We ran r2SCAN+rVV10 on a w-Al0.67Sc0.33N(0001) capacitor (Pt(111) electrodes, shorted, V = 0) (8 cation planes thick, ordered alloy with zigzag chains of the rarer cation, fcc Pt strained to fit the film, abrupt single-domain model, with Si in place of all the outermost cations at its top interface, polarized toward the top interface, at the interface that the polarization points away from) (remark: not checked against measurements; an electrode reconstructed) and found that its N_contacts/A for N(film)–Pt(electrode) is 10.9 per nm², its min. contact length (film N to electrode Pt) is 2.09 Å, its average N(film)–Pt(electrode) bond length is 2.12 Å, its N_contacts/A for Sc(film)–Pt(electrode) is 14.5 per nm², its min. contact length (film Sc to electrode Pt) is 2.68 Å and its average Sc(film)–Pt(electrode) bond length is 3.32 Å.
When a w-AlN(0001) capacitor (Pt(110) electrodes, shorted, V = 0) (8 cation planes thick, fcc Pt strained to fit the film, abrupt single-domain model, at the interface that the polarization points away from) is calculated with r2SCAN+rVV10 (remark: not checked against measurements; an electrode reconstructed), the N_contacts/A for N(film)–Pt(electrode) is 12.0 per nm², the min. contact length (film N to electrode Pt) is 2.05 Å, the average N(film)–Pt(electrode) bond length is 2.14 Å, the N_contacts/A for Al(film)–Pt(electrode) is 12.0 per nm², the min. contact length (film Al to electrode Pt) is 2.58 Å and the average Al(film)–Pt(electrode) bond length is 2.87 Å.